{"compound": "NaH3Co2Mo2O10", "space_group": "C2/m, No. 12", "system": "F-for-O substitution (next to 1 Mo), 1 out of 20", "method": "DFT (r2SCAN)", "total magnetization of the cell [μ_B]": 11, "maximum spin magnetic moment on a single atom [μ_B]": 2.606}
{"compound": "cadmium mercury selenide CdHg3Se4", "space_group": "Pmn2_1, No. 31", "system": "P-for-Se substitution (site 1 of 3), 1 out of 16", "method": "DFT (r2SCAN)", "remark": "doubtful", "total magnetization of the cell [μ_B]": 0.234, "maximum spin magnetic moment on a single atom [μ_B]": 0.035}
{"compound": "lutetium copper oxide LuCuO2", "space_group": "P6_3/mmc, No. 194", "system": "neutral Cu-on-Lu antisite, supercell of 32 atoms", "method": "DFT-PBEsol", "total magnetization of the cell [μ_B]": 2, "maximum spin magnetic moment on a single atom [μ_B]": 0.708}
{"compound": "1T-hafnium(IV) sulfide", "system": "Ru-for-Hf substitution, 1 out of 9", "method": "LDA+SOC", "total magnetization of the cell [μ_B]": 1.948, "maximum spin magnetic moment on a single atom [μ_B]": 1.072, "magnitude of the largest atomic orbital magnetic moment [μ_B]": 0.100}